Within r2SCAN+rVV10, Bi1 Na1 O2 (C2/c, monoclinic) is found to have a m*_DOS,e of 0.43 m_0, a lightest principal electron mass of 0.25 m_0, an electron effective mass in the heaviest direction of 0.82 m_0, a splitting between the lowest and next conduction bands at the conduction band minimum of 1.61 eV, a density of states effective mass of holes m_dh of 0.99 m_0 and a smallest principal effective mass of holes of 0.42 m_0. Within r2SCAN+rVV10, Se2 Tl2 Zn1 (P-4m2, tetragonal) is found to have a m*_DOS,e of 0.25 m_0, a lightest principal electron mass of 0.23 m_0, an electron effective mass in the heaviest direction of 0.31 m_0, a splitting between the lowest and next conduction bands at the conduction band minimum of 1.38 eV, a density of states effective mass of holes m_dh of 1.02 m_0 and a smallest principal effective mass of holes of 0.32 m_0. Within r2SCAN+rVV10, Ba1 Pb4 Se5 (I4/m, tetragonal) is found to have a m*_DOS,e of 0.95 m_0, a lightest principal electron mass of 0.16 m_0, an electron effective mass in the heaviest direction of 0.45 m_0, a splitting between the lowest and next conduction bands at the conduction band minimum of 0.72 eV, a density of states effective mass of holes m_dh of 1.97 m_0 and a smallest principal effective mass of holes of 0.29 m_0. Within r2SCAN+rVV10, Cu1 Rb1 Se4 Y2 (Cmcm, orthorhombic) is found to have a m*_DOS,e of 0.89 m_0, a lightest principal electron mass of 0.30 m_0, an electron effective mass in the heaviest direction of 2.26 m_0, a splitting between the lowest and next conduction bands at the conduction band minimum of 0.17 eV, a density of states effective mass of holes m_dh of 0.89 m_0 and a smallest principal effective mass of holes of 0.35 m_0.